Simulation summary

1. V<sub>2</sub>SrO<sub>5</sub> [Pmmn]: r2SCAN+U K<sub>0</sub> 71 GPa
2. InSc<sub>2</sub>Se [P6<sub>3</sub>/mmc]: HSE06 hybrid DFT calculated E<sub>gap</sub> 0.0 eV
3. Al<sub>2</sub>CaP<sub>2</sub> [P6<sub>3</sub>/mmc]: HSE06 hybrid DFT calculated minimum direct energy gap 2.47 eV, crystal density 2.43 g/cc, formation energy with respect to competing phases 17 meV atom⁻¹
4. SrLiN [Pnma], neutral missing nitrogen atom, N-rich conditions: r2SCAN meta-GGA E<sub>f</sub> 2.4 eV
5. VRh18Zn10B8 [P4/mbm], interstitial H: r2SCAN meta-GGA E<sub>bind</sub> (single H interstitial) -0.20 eV, V(host + one H atom) − V(host) 4.1 Å³, net cell magnetic moment change ΔM for one added H atom -0.11 μ_B
6. Zn<sub>2</sub>HgSe<sub>3</sub> [Cc]: r2SCAN+rVV10 crystal density 6.45 g/cc, formation energy with respect to competing phases 15 meV atom⁻¹, cohesive energy 2.66 eV/atom
7. Li5ReN4 [Pmmn]: r2SCAN, without spin-orbit coupling, over all directions effective mass of electrons 1.97 m_0
8. Ga<sub>2</sub>Sr<sub>3</sub>As<sub>4</sub> [C2/c]: DFT-LDA K<sub>0</sub> 51 GPa
9. Ni<sub>4</sub>GeB [P2<sub>1</sub>/m]: r2SCAN meta-GGA rigidity modulus 53 GPa, Young modulus 146 GPa
10. Ag<sub>3</sub>Ge<sub>5</sub>P<sub>6</sub> [I-43m], selenium in an interstitial position: the study of a defect (r2SCAN, against HSE06's band edges) E<sub>form</sub> (mid-gap Fermi level, growth conditions favoring the defect) 1.62 eV, interstitial formation energy at mid-gap (elemental reference) 1.16 eV
11. (100)-oriented Ni<sub>3</sub>Mo surface [Pmmn], treated as non-magnetic: r2SCAN+rVV10 specific surface energy 2.9 J/m2
12. Hf<sub>3</sub>InN<sub>2</sub> [P6<sub>3</sub>/mmc]: r2SCAN meta-GGA formation energy -1.4 eV/atom